At the r²SCAN+rVV10 with HSE06 band edges level, the point defect S_O in C18H15CrNO3 (#2) (site 2i at 0.41 0.1 0.03, in equilibrium with the phases into which the crystal would decompose) shows a formation energy with Fermi level at valence band top (charge +1) of 1.26 eV, a formation energy with Fermi level at valence band top (charge 0) of 0.96 eV and a formation energy with Fermi level at valence band top (charge -1) of 5.22 eV.

According to HSE, F on O's site in Sr2CuO2Br (R-3m) has a transition level above valence band (+1/0) of 3.15 eV, a transition level below conduction band (+1/0) of 1.04 eV, a transition level above valence band (0/-1) of 3.16 eV and a transition level below conduction band (0/-1) of 1.03 eV.